* a-InGaZnO₄ (cooling rate 270 K/ps), O atom (bonded to 2 In, 1 Ga and 1 Zn; 3.44 Å from the defect) at an O vacancy (charge +2; the missing O was bonded to 1 In and 2 Ga; nearest metals Ga at 1.6 Å, Ga at 2.1 Å, In at 2.3 Å, In at 3.3 Å and Zn at 3.6 Å): r2SCAN meta-GGA (remark: not checked against measurements; a learned potential made the glass; includes a lasting rearrangement of the glass; without the cell's charged background, about 0.2 eV higher per unit of positive charge; with the core hole its sign may differ) initial-state O 1s binding-energy shift (relative to its element's mean in the defect-free film) 0.68 eV, initial-state O 1s binding-energy shift (relative to the same atom without the defect) 0.28 eV